Simulation summary

At the r2SCAN+rVV10 level, cotunnite-type SrH2 shows a dn_avg/dP of 7.75 10⁻³ per GPa, a largest stress-optical coefficient of 4.13 per TPa, a maximum acousto-optical figure of merit n⁶p²/(ρv³) for longitudinal sound waves of 2.76 10⁻¹⁵ s³/kg and a largest Brillouin scattering figure of merit n⁷p²/ρv of 113 10⁻⁹ m² s/kg.
At the DFT-r2SCAN level, Ba3Sr2CaO6 [Pmm2, no. 25] shows a theoretical density of 5.28 g/cm³, an energy relative to the most stable decomposition products of 60 meV atom⁻¹ and a cohesive energy per atom of 5.25 eV/atom.
At the r2SCAN+rVV10 with independent particles and HSE06's gap, at 1550 nm level, Mg5TaO3N3 [Cm, no. 8] (gap: HSE06, wavelength: 1550, thickness: 500) shows a refractive index n at 1550 nm (below the direct band gap) of 2.29 and a double refraction at 1550 nm (if that is longer than the direct-gap wavelength) of 0.236.
According to a calculation of effective masses (r2SCAN on HSE06's structure, without spin-orbit coupling), SrIn2O4 [Fd-3m, no. 227] has an avg. m_h* of 4.44 m_e, an electron effective mass for density of states calculations of 0.31 m_e, a lightest principal electron mass of 0.31 m_e, a heaviest principal electron mass of 0.31 m_e, a splitting between the lowest and next conduction bands at the conduction band minimum of 3.87 eV and a DOS effective mass m_d* for holes of 16.37 m_e.
At the DFT-r2SCAN level, Ti3As [Pm-3n, no. 223] shows an enthalpy of formation of -0.55 eV/atom.
According to PBEsol with the coupling to phonons, ZrTi2O [Cmmm, no. 65] has a Sommerfeld constant γ of 8.04 mJ/(mol K²).
According to HSE06 with spin-orbit coupling, TlPt2S3 [P-3m1, no. 164] has a ΔE_g (smallest vertical gap minus band gap, HSE06 with SOC) of 0.16 eV and a spin–orbit lowering of the HSE06 gap E_g of 0.08 eV.
At the an independent-particle absorption spectrum (r2SCAN, shifted to HSE06's gap) level, Cs3CuAu2As2 [C2/m, no. 12] (gap: HSE06, wavelength: 589, thickness: 500) shows a theoretical energy of the absorption threshold above the fundamental gap of 0.08 eV, a real refractive index (589 nm) of 3.25 and a Δn(589 nm) of 0.574.
At the DFT-r2SCAN level, Sc9B4C3 [R-3m, no. 166] shows a volume of 15.2 Å³/atom.
At the linear response in PBEsol level, ZnInGa3 [I4mm, no. 107] shows a λ_ep of 0.94.
At the r2SCAN, from the Fermi surface level, V3Mo3P2 [I222, no. 23] shows a ⟨ħω_p⟩ of 1.85 eV.
Measurements on Na2Te (Fm-3m) find a formation enthalpy of -349.4 kJ/mol (298 K). According to DFT-r2SCAN, Na2Te [Fm-3m] has an enthalpy of formation of -1.13 eV/atom.
According to DFT-PBE, CaYTc4 [F-43m] has a theoretical density of 7.78 g/cm³, an energy relative to the most stable decomposition products of 147 meV atom⁻¹, a cohesive energy per atom of 5.56 eV/atom and a DOS at the Fermi level of 0.98 per eV per atom.
At the DFT-r2SCAN level, CdClF [P4/nmm, no. 129] shows an enthalpy of formation of -1.86 eV/atom.
According to DFT-r2SCAN, Ni2B [I4/mcm, no. 140] has a signed spin polarisation of the current (majority +, minority −) of 0.0 %, a smallest principal plasma frequency of 4.69 eV, a largest principal plasma frequency of 5.79 eV, a resistivity–mean free path product of 7.8 10⁻¹⁶ Ω m², a ρ × λ (best axis) of 5.8 10⁻¹⁶ Ω m² and a ρ × λ (worst-case axis) of 9.3 10⁻¹⁶ Ω m².
At the r2SCAN+rVV10 level, Li4SrAs2 [R-3m, no. 166] shows a theoretical density of 3.31 g/cm³, an energy relative to the most stable decomposition products of -12 meV atom⁻¹ and a cohesive energy per atom of 3.08 eV/atom.